Calculated properties

| Crystal | Space group | Case | Theory | Remark | Result |
|---|---|---|---|---|---|
| Li2Rb2SiO4 | P-1, #2 | silicon vacancy, in the growth that favours it most | r2SCAN with HSE06 band edges | further charges may be stable | formation energy with Fermi level at valence band top (charge -4) 18.22 eV |
| Sb2Br9 | P-3m1, #164 | - | r2SCAN+rVV10 | - | exfoliation energy 7.1 meV/Å²; exfoliation energy 31 meV/atom; layer states at Fermi level 0.20 per eV per atom; layer work function 7.12 eV; layer thickness between outermost nuclei 6.05 Å |
| α-SnO | - | defect pair of indium substituting for tin and potassium substituting for tin | DFT (r2SCAN) | - | binding energy (positive if they attract) (In_Sn(-1) + K_Sn(-1) → In_Sn–K_Sn(-2)) -0.13 eV |
| HfWSi | Pnma | (001) surface, ending in Hf over Si | DFT (r2SCAN) | - | tensile surface stress averaged over directions 2.7 N/m |